(110) face of bare tantalum, ordered monolayer of the phosphonic acid C8H19O3P (R-PO(OH)2 → RPO3* + H2, R = octyl), surface density 4.35 molecules per nm², 1 in each cell by r2SCAN+rVV10 on rev-vdW-DF2 geometries (remark: not checked against measurements) -> per-molecule reaction energy ΔEr (from the uncoated surface and gaseous reactant, ΔEr < 0 favorable) -4.72 eV, work function of the surface without the monolayer 5.01 eV
bare Ru(0001), ordered monolayer of the phosphonic acid C7H9O3P (R-PO(OH)2 → RPO3H* + ½ H2, R = benzyl), 3.17 molecules per nm², 1 per cell by BEEF-vdW on rev-vdW-DF2 geometries (remark: not checked against measurements) -> per-molecule reaction energy ΔEr (from the uncoated surface and gaseous reactant, ΔEr < 0 favorable) -1.72 eV, work function of the surface without the monolayer 5.23 eV
(0001) face of α-quartz (SiO2) carrying 9.7 geminal silanol groups per square nanometre, ordered monolayer of the aminosilane C11H19NSi (O-H* + R-SiMe2(NMe2) → O-SiMe2R* + HNMe2, R = benzyl), surface density 2.44 molecules per nm², 2 in each cell by rev-vdW-DF2 (remark: not checked against measurements) -> per-molecule reaction energy ΔEr (from the uncoated surface and gaseous reactant, ΔEr < 0 favorable) -0.87 eV, areal reaction energy ΔE/A (uncoated surface and gas as reference, ΔE < 0 favorable) -2.1 eV/nm²
bare (1-102) surface of α-Al2O3, ordered monolayer of the carboxylic acid C7H6O2 (R-COOH → RCOO* + H*, R = phenyl, H* on a surface anion), surface density 2.74 molecules per nm², 2 in each cell by rev-vdW-DF2 (remark: not checked against measurements) -> per-molecule reaction energy ΔEr (from the uncoated surface and gaseous reactant, ΔEr < 0 favorable) -3.16 eV, areal reaction energy ΔE/A (uncoated surface and gas as reference, ΔE < 0 favorable) -8.7 eV/nm²
bare tetragonal W2N(001), of the β-Mo2N type, ordered monolayer of the amine C8H19N (R-NH2 → RNH2*, R = octyl), 5.46 molecules per nm², 1 per cell by rev-vdW-DF2 (remark: not checked against measurements; the uncoated surface has a lower, rebuilt form) -> per-molecule reaction energy ΔEr (from the uncoated surface and gaseous reactant, ΔEr < 0 favorable) -1.87 eV, areal reaction energy ΔE/A (uncoated surface and gas as reference, ΔE < 0 favorable) -10.2 eV/nm²
uncoated wurtzite-phase ZnO (10-10), ordered monolayer of the phosphonic acid C11H25O3P (R-PO(OH)2 → RPO3H* + H*, R = undecyl, H* on a surface anion), surface density 2.98 molecules per nm², 1 in each cell by r2SCAN+rVV10 on rev-vdW-DF2 geometries (remark: not checked against measurements) -> per-molecule reaction energy ΔEr (from the uncoated surface and gaseous reactant, ΔEr < 0 favorable) -4.24 eV
bare monoclinic WO3(001), ordered monolayer of the phosphonic acid C7H9O3P (R-PO(OH)2 → RPO3H* + H*, R = benzyl, H* on a surface anion), 3.69 molecules per nm², 2 per cell by BEEF-vdW on rev-vdW-DF2 geometries (remark: not checked against measurements; protons moved, so the layer isn't quite the equation's product) -> per-molecule reaction energy ΔEr (from the uncoated surface and gaseous reactant, ΔEr < 0 favorable) -1.72 eV
bare Rh(111), ordered monolayer of the carboxylic acid C8H8O2 (R-COOH → RCOO* + ½ H2, R = benzyl), 4.02 molecules per nm², 2 per cell by BEEF-vdW on rev-vdW-DF2 geometries (remark: not checked against measurements) -> per-molecule reaction energy ΔEr (from the uncoated surface and gaseous reactant, ΔEr < 0 favorable) -0.78 eV, work function of the surface without the monolayer 5.36 eV
bare Ni(111), ordered monolayer of the amine C8H19N (R-NH2 → RNH2*, R = octyl), 5.5 molecules per nm², 2 per cell by r2SCAN+rVV10 on rev-vdW-DF2 geometries (remark: not checked against measurements; not every molecule is bonded to the surface) -> per-molecule reaction energy ΔEr (from the uncoated surface and gaseous reactant, ΔEr < 0 favorable) -1.44 eV
pristine TiC(100), ordered monolayer of the phosphonic acid C4H11O3P (R-PO(OH)2 → RPO3H* + ½ H2, R = butyl), surface density 3.57 molecules per nm², 1 in each cell by r2SCAN+rVV10 on rev-vdW-DF2 geometries (remark: not checked against measurements) -> per-molecule reaction energy ΔEr (from the uncoated surface and gaseous reactant, ΔEr < 0 favorable) -2.19 eV, work function of the surface without the monolayer 4.57 eV
bare Ti(0001), ordered monolayer of the amine C6H7N (R-NH2 → RNH2*, R = phenyl), 3.85 molecules per nm², 2 per cell by r2SCAN+rVV10 on rev-vdW-DF2 geometries (remark: not checked against measurements; r2SCAN+rVV10's magnetism here may be an artefact; not every molecule is bonded to the surface; a ring has leant over, and binds through its carbons; without spin, though the layer may be magnetic) -> per-molecule reaction energy ΔEr (from the uncoated surface and gaseous reactant, ΔEr < 0 favorable) -2.77 eV
(111) face of bare iridium, ordered monolayer of the sulfonic acid C12H26O3S (R-SO3H → RSO3* + ½ H2, R = dodecyl), surface density 4.49 molecules per nm², 2 in each cell by rev-vdW-DF2 (remark: not checked against measurements; a thicker slab probably binds a little more strongly) -> per-molecule reaction energy ΔEr (from the uncoated surface and gaseous reactant, ΔEr < 0 favorable) -1.86 eV, areal reaction energy ΔE/A (uncoated surface and gas as reference, ΔE < 0 favorable) -8.4 eV/nm²
(110) face of bare niobium, ordered monolayer of the amine C8H19N (R-NH2 → RNH2*, R = octyl), surface density 4.34 molecules per nm², 1 in each cell by optB88-vdW on rev-vdW-DF2 geometries (remark: not checked against measurements) -> per-molecule reaction energy ΔEr (from the uncoated surface and gaseous reactant, ΔEr < 0 favorable) -1.77 eV
pristine GaN(10-10), ordered monolayer of the alcohol C8H18O (R-OH → RO* + H*, R = octyl, H* on a surface anion), surface density 4.06 molecules per nm², 2 in each cell by rev-vdW-DF2 (remark: not checked against measurements) -> per-molecule reaction energy ΔEr (from the uncoated surface and gaseous reactant, ΔEr < 0 favorable) -3.01 eV, areal reaction energy ΔE/A (uncoated surface and gas as reference, ΔE < 0 favorable) -12.2 eV/nm²
bare Pt(111), ordered monolayer of the phosphonic acid C12H11O3P (R-PO(OH)2 → RPO3H* + ½ H2, R = biphenyl-4-yl), 3.75 molecules per nm², 1 per cell by BEEF-vdW on rev-vdW-DF2 geometries (remark: not checked against measurements) -> per-molecule reaction energy ΔEr (from the uncoated surface and gaseous reactant, ΔEr < 0 favorable) -0.93 eV, work function of the surface without the monolayer 5.92 eV
pristine RuAl(110), ordered monolayer of the thiol C8H18S (R-SH → RS* + ½ H2, R = octyl), surface density 3.99 molecules per nm², 1 in each cell by optB88-vdW on rev-vdW-DF2 geometries (remark: not checked against measurements; r2SCAN+rVV10's magnetism here may be an artefact) -> per-molecule reaction energy ΔEr (from the uncoated surface and gaseous reactant, ΔEr < 0 favorable) -2.94 eV